[MS2] tetragonal Hf4ZrRh in P4/mmm, +0.5% strain applied along the [001] axis: D(E) averaged from about 0.2 eV below to about 0.2 eV above EF = 1.005 states/eV per atom
[r²SCAN+rVV10] trigonal VW3Se7Te in P3m1: D(E) averaged from about 0.4 eV below to about 0.4 eV above EF = 0.090 states/eV per atom, spin polarization ratio near the Fermi energy = -33.99 %, largest local spin magnetic moment μ_spin = 1.040 μ_B
[LDA] cubic sodium oxide in Fd-3m, biaxially strained by -1% in the (111) plane: strain energy Es = 0.518 meV atom⁻¹, average in-plane stress (tensile positive) = -0.211 GPa
[HSE12s] orthorhombic Co4RhNiAl6 in Imm2, +0.5% strain applied along the [001] axis: calculated energy band gap = 0.00 eV